[HSE06 on r2SCAN+rVV10 geometries] wurtzite GaN with 8.33% Be and 8.33% Ti on the cation sublattice, cell relaxed to zero stress, single Ga40Be4Ti4N48 SQS, all units switched together via the layered hexagonal phase: theoretical band gap (at the transition state) = 2.8 eV
[optB88-vdW//rev-vdW-DF2] Cu(iPr-amd) adsorbed on Al-terminated θ-CuAl2(001) precovered with 0.5 iPr-amd per nm², 1.83 nm² cell, iPr-amd: N,N'-diisopropylacetamidinate (remark: the same calculation in rev-vdW-DF2 missed its lab check on clean surfaces): binding energy to the surface (negative if bound) = -4.45 eV, ΔΔE_ads vs. clean surface (positive = weaker binding) = -0.02 eV